compound & system & method & remark & result \\
\hline
chd* → cyclo[CH2CHCHCHCHCH]* + H* over iridium (111) precovered with 2.9 PF3 adsorbates per nm² & 1.03 nm² cell, chd: 1,3-cyclohexadiene & harmonic transition-state theory on optB88-vdW//rev-vdW-DF2 & the same calculation in rev-vdW-DF2 missed its lab check on clean surfaces' barriers; may be too fast, as any rise to the separated fragments isn't counted & log10(k1/s⁻¹), forward step, T = 200 °C 6.5; log10(k1/s⁻¹), forward step, T = 300 °C 7.7; log10(k1/s⁻¹), forward step, T = 400 °C 8.5 \\
adsorbed Si2Cl6 → adsorbed SiCl2SiCl3 + adsorbed Cl on Ni/Si-terminated NiSi(111) bearing 1.9 acac ligands per nm² & 1.54 nm² cell, acac: acetylacetonate & rev-vdW-DF2 & this method missed its lab check on clean surfaces' barriers; the clean surface's cell may differ in width & change in transition-state energy from the clean surface, with both energies relative to the gas 0.34 eV \\